Calculated properties

PBEsol gives the band of the O-H stretch of weakly hydrogen-bonded OH bonded to Si (the higher in wavenumber of 2 such; 3 modes per cell) at the reacting site after the step O-SiMe3* + [AlMe2(OiPr)]2 → O-Al2Me3(OiPr)2* + SiMe4 (earlier: SiMe3(NMe2) binds at O-H and loses NMe2 as HNMe2) on α-cristobalite SiO2(101) with 4.9 single silanols per nm² (1.6 nm² cell) (remark: not checked against measurements; the product may have lower forms; rough, from few k-points) a per-cell infrared absorption intensity summed over x and y in the surface plane of 1100 km/mol.
PBEsol gives the band of the C-C stretch of CH bonded to two C and Ru (one mode per cell) at the reacting site after the step O-H* + RuCp2 → O-Ru(C5H5)* + CpH on hydroxylated α-Al2O3(0001) surface with 15.3 bridging OH groups per nm² (1.4 nm² supercell) (remark: such values missed their lab check in r2SCAN+rVV10; the product may have lower forms) a band position (harmonic approximation) of 1101 cm⁻¹.
RPBE//rev-vdW-DF2 gives CH3CH2CHC on Si-terminated HfSi(210) (b < c < a setting) (remark: the same calculation in rev-vdW-DF2 missed its lab check) a formation energy ΔEf with respect to gaseous CH4 and H2 of 4.39 eV.
PBEsol on r²SCAN+rVV10 geometries gives a free-standing (110) film of 6 cation layers cut from rutile (P42/mnm) TiO2 (2×1 cell, bare, doped with 1 Sr for Ti and 1 O vacancy per 38 Å² cell, dopants in the second cation layer) (remark: the same calculation in r2SCAN+rVV10 missed its lab check) a strontium segregation energy relative to the mid-slab position, negative values favorable of -0.319 eV per Sr.
r2SCAN predicts that a substitutional Ir impurity at the Pb site in Pb2ZrTiO6 (space group R3m) (substitutional site 3a, coordination number 9 with O ligands, mean bond length at the site 2.77 Å) (remark: a lower state may be missing; the spin is unsure) has a N_unpaired (q = +4) of 3, a N_unpaired (q = +2) of 3, a N_unpaired (q = +1) of 2, a N_unpaired (q = 0) of 1, a N_unpaired (q = -1) of 0.0 and a m_loc(Ir), q = +4, PAW-sphere projection of 1.41 μ_B.
HSE06 gives interstitial H in amorphous In-Nb-O with an In/Nb atomic ratio of 5/1 (mean across 3 OH sites, each with 1 In and 1 Nb next to its O, Fermi level at the bottom of the conduction band, with respect to ½H2) (remark: a learned potential made the glass; not checked against measurements; single trapped electrons weren't searched, and may be lower in hybrids) a defect formation energy, q = +1 of -0.51 eV.
a mean-field microkinetic model on RPBE//rev-vdW-DF2 (worse than guessing on published processes) gives thermal ALD of NiAl on Al/Ni-terminated NiAl(110) from Ni(iPr-amd)2, then Al(CH3CH(CH2)CH3)3 (doses: 10 Pa for 2 s then 100 Pa for 10 s, with 5 s purges, iPr-amd: N,N'-diisopropylacetamidinate) (remark: this model missed its lab check; the precursor already loosens a ligand as it lands; the model has no sink for the precursor's carbon, so any that stays limits growth; no growth of NiAl; that may be false, as this functional puts deposition too far uphill) a net GPC (Al, 100 °C) of 0.00 atoms/nm², a net GPC (Ni, 100 °C) of 0.00 atoms/nm², a net GPC (Al, 200 °C) of 0.00 atoms/nm², a net GPC (Ni, 200 °C) of 0.00 atoms/nm², a net GPC (Al, 300 °C) of 0.00 atoms/nm² and a net GPC (Ni, 300 °C) of 0.00 atoms/nm².
HSE06-D3(BJ)//r²SCAN+rVV10 gives the reaction GeH3SiH3(g) + H* → GeH3* + SiH4(g) (exchange with a surface group; the molecule's Ge atom gives one of its own H atoms to the leaving group, and takes the surface's) at a surface Si atom on H-Si(111) surface (1.15 nm² surface cell) (remark: not checked against measurements) an Ea (from the adsorbed state) of 1.51 eV, a transition-state energy relative to the separated reactants of 1.16 eV, a reverse barrier height measured from the adsorbed product state of 1.82 eV and an overall kinetic barrier (largest E_later − E_earlier over all pairs of states, counting desorption) of 1.51 eV.
LAK on r²SCAN geometries predicts that a Zn atom (bonded to 4 O; 3.10 Å from the defect) at interstitial H (charge -1; as H on metal; nearest metals Zn at 1.6 Å, Zn at 1.8 Å, Ga at 2.5 Å, Zn at 3.1 Å and In at 3.2 Å) in amorphous mixed oxide of indium, gallium and zinc in the atomic proportions 1:3:6 (remark: such values missed their lab check; a learned potential made the glass; usually not the lowest form at this charge) has a ⁶⁷Zn quadrupole coupling constant (C_Q) of 16.5 MHz.
B3LYP-D4/C-PCM gives the aqueous-phase TS2 for Si-C bond dissociation of the organosilicate low-k dielectric cluster Si(OH)3-CH3 by OH⁻ (2 further explicit waters, etchant at 1 mol/L, associative path; at this point: Si-C breaks and H transfer) an internuclear distance of the scissile Si–C bond to the leaving group of 2.760 Å and an imaginary frequency magnitude of 324 cm⁻¹.
optB88-vdW//rev-vdW-DF2 predicts that CH2CH2OH coadsorbed with EtCp on Rh(111) (EtCp preadsorbed at 1.9 nm⁻²) (1.57 nm² surface supercell) (remark: the same calculation in rev-vdW-DF2 missed its lab check on clean surfaces) has an E_form (ref. CH4(g), H2O(g), H2(g)) of 1.47 eV.
r²SCAN ΔSCF on r²SCAN+rVV10 geometries gives a C atom (in C5H2F6O2; bonded to 3 F and C; one of 2 alike) of reacted hexafluoroacetylacetone (enol) (inserted into a surface Ge-Si bond) on Si0.5Ge0.5(100), with OH on each dimer's Si and H on its Ge, on alternate sides of the row (coverage 0.82 per nm²) (remark: not checked against measurements; one random arrangement of the alloy; other products may be lower; less sure, as electrons probably drifted into a level that the hole pulls down) a core-level C 1s binding-energy shift relative to C bonded to 3 F and C in gaseous Hhfac, a mean over 2 such atoms of -2.29 eV and a final-state (screening) part of the C 1s shift (relative to C bonded to 3 F and C in gaseous Hhfac, a mean over 2 such atoms) of -1.27 eV.
PBEsol ΔSCF on r²SCAN geometries predicts that C on O's site next to Y on Hf's site in monoclinic HfO2 (space group P21/c) (charge +3, on the O site with 3 Hf at 2.04 to 2.14 Å, atom: O with 1 C at 1.29 Å, 1 Hf at 2.16 Å and 1 Y at 2.35 Å, 1.3 Å from the defect) (remark: such values missed their lab check) has an O 1s XPS chemical shift vs. the equivalent site in the defect-free crystal of 3.34 eV and an O 1s core-level binding energy shift relative to the average over O sites in the perfect crystal of 3.10 eV.
ωB97M-V/SMD//B3LYP-D4 predicts that the aqueous oxidation of the In-As bond of In(OH)2(H2O)-AsH2 (a cluster model of InAs) by Cl2 (3 further explicit waters, etchant at 1 mol/L, multistep oxidation) (remark: this method missed its lab check; includes the metal's uptake of water; the metal may hold too few waters) has a Gibbs energy of the first intermediate relative to the separated reactants (with the bond whole and a new group other than water on the metal after the oxidant has split, 25 °C) of -258.1 kJ/mol and a Gibbs energy of the second intermediate relative to the separated reactants (with the bond whole and a new group other than water on the metal after the oxidant has split, 25 °C) of -253.4 kJ/mol.
HSE06 ΔSCF on r²SCAN+rVV10 geometries predicts that a C atom (in C5HF6O2; bonded to O and 2 C, and to N of the surface; one of 2 alike) of reacted hexafluoroacetylacetone (enol) (split into C5HF6O2 (on N and Si) and H (on N)) on bare β-Si3N4(0001) (coverage 0.67 per nm²) (remark: not checked against measurements; the surface is metastable, as it has a lower form; other products may be lower) has a core-level C 1s binding-energy shift (relative to C bonded to O and 2 C in gaseous Hhfac, a mean over 2 such atoms) of -0.76 eV.
r2SCAN gives an O atom (bonded to 2 In, 1 Ga and 2 Zn; to 1 In, 1 Ga and 2 Zn without the defect; 2.61 Å from the defect) at interstitial H (charge +1; as a hydroxyl; nearest metals Zn at 2.4 Å, Ga at 2.5 Å, In at 2.7 Å, In at 2.7 Å and In at 3.0 Å) in amorphous In-Ga-Zn oxide (In:Ga:Zn = 5:1:6) (remark: not checked against measurements; a learned potential made the glass; includes a lasting rearrangement of the glass; without the cell's charged background, about 0.2 eV higher per unit of positive charge; with the core hole its sign may differ) an initial-state chemical shift of the O 1s binding energy from its mean in the defect-free film of 0.15 eV and an initial-state O 1s core-level binding energy shift relative to the same atom in the defect-free structure of -0.23 eV.
HSE06 gives a substitutional Li impurity at the Mg site neighboring a substitutional Sc impurity at the Mg site in MgO (charge-state-specific ground-state geometry) (remark: the supercell may bias an open shell's anisotropy; not checked against measurements) a minimum principal component of the elastic dipole tensor, charge state +1, Fermi level at the valence band maximum (positive for expansion) of 3.6 eV, an intermediate principal value of the elastic dipole tensor (positive = expansive) for charge state +1, Fermi level at the VBM of 4.7 eV and a highest elastic dipole principal value for the defect with charge +1, Fermi level at the top of the valence band (expansion positive) of 5.8 eV.
PBEsol gives the band of the bend of CH bonded to two C and two Mo (mixed with the C-C stretch of CH bonded to two C and two Mo; the 3rd highest in wavenumber of 7 such; 2 modes per cell) at the reacting site before the step C5H5* → C5H4* + H* (earlier: Cp is adsorbed alone) on pristine Mo(110) slab (1.1 nm² supercell) (remark: such values missed their lab check in r2SCAN+rVV10) a harmonic freq. (intensity-weighted avg.) of 1187 cm⁻¹.
HISS gives an O-vacancy defect near the SiO2–4H-SiC(1-100) interface (4.4 Å into the amorphous SiO2 from interface 1, at a site bonded to 2 Si, Fermi level at the VBM of 4H-SiC, against O2 molecules) (remark: one site in one model; not checked against measurements) a formation energy (q = +2) of 3.54 eV, a formation energy (q = +1) of 5.07 eV and a formation energy (q = 0) of 5.49 eV.
PBEsol on HSE06 geometries predicts that a substitutional B impurity at the C site neighboring a substitutional N impurity at the C site in 3C-SiC (3C polytype, charge +1, spin 1/2, about Cs symmetry, nucleus: Si with 3 C at 1.87 to 1.90 Å and 1 B at 1.98 Å, 1.98 Å from the atom with the most spin, mean of 2 alike) (remark: the isotropic part lacks core polarization) has an isotropic part of the ²⁹Si hyperfine tensor of -18.1 MHz and a b(²⁹Si) (A∥ = a + 2b) of -11.7 MHz.
HSE06 gives C_O near the a-Al2O3/a-InGaZnO4 interface (3.5 Å into the a-InGaZnO4 from interface 2) (remark: one site in one model; one charge is only metastable; the glass itself may hold the carrier; a nearby site is lower; a lower state of another sort isn't counted; includes a wider rearrangement of the stack; an unsure charge correction; this method missed its lab check) a +6/+4 trap level above the valence band edge of amorphous InGaZnO4 of 2.64 eV.
r²SCAN+rVV10 gives a 5-atom Ir cluster on bare monoclinic WO3(001) (lowest heaped or upright form) a minimum Ir–Ir distance within the cluster of 2.35 Å, a shortest bond length to surface O of 1.96 Å, a Bader charge transfer from the cluster to the support (positive when the cluster loses electrons) of 1.57 e, a ms of the cluster (Hirshfeld, net) of 0.9 μ_B and an adhesion energy relative to the free cluster frozen in its supported geometry (positive = bound) of 7.67 eV.
RPBE//r²SCAN+rVV10 gives the reaction C(CH3)3* → H* + CH2C(CH3)2(g) (β-hydride elimination; the group's β H atom goes to a surface As atom that is two bonds from its site) at the two atoms of one dimer (As-C(CH3)3 and bare As) on otherwise clean AlAs(001)-c(4×4)β (middle dimer of the dimer group, 1.28 nm² slab cell) (remark: not checked against measurements; a higher saddle may lie on the way; the saddle covers only part of the step) a ΔE‡ of 0.82 eV and a reverse reaction barrier relative to the adsorbed product state of 0.34 eV.
harmonic transition-state theory on RPBE//rev-vdW-DF2 predicts that the reaction AlH3(N(CH3)3)* → AlH3* + N(CH3)3* on Al/Sc-terminated Al3Sc(111) precovered with 6.9 Cl per nm² (1.16 nm² surface supercell) (remark: only an estimate, as no saddle converged; may be too fast, as any rise to the separated fragments isn't counted) has a log10 of the reactive sticking probability at 300 °C, assuming no blocking by the layer of -7.7.